DFT results

Calculations on ZnGaAsS in R3m (+0.8% biaxial strain in the (0001) plane) with r2SCANh yield a calculated smallest direct gap of 1.915 eV.
With r2SCAN, we obtain for MnFeCo$_{2}$Ni$_{4}$ in Pmm2 (-3% biaxial strain in the (001) plane) a density of states within about 0.2 eV of the Fermi level of 0.561 states/eV per atom, a spin polarisation near the Fermi level of -47.91 %, a largest spin moment on one atom of 3.570 μB, an energy relative to the unstrained cell of 11.29 meV/atom and a mean in-plane stress, positive in tension of -7.404 GPa.
With LDA, we obtain for Fe$_{8}$Au in Immm (spins alternating (001) planes) (remark: doubtful: the cells may differ in a second way, such as a distortion that only some of them made, so their differences needn't come from the stated change) a density of states within about 0.4 eV of the Fermi level of 1.319 states/eV per atom and a largest spin moment on one atom of 1.607 μB.
Calculations on LiNbIrAl in P-43m with SCAN (remark: doubtful: it includes the strain energy of another functional's geometry) yield a formation energy of -0.5 eV per atom.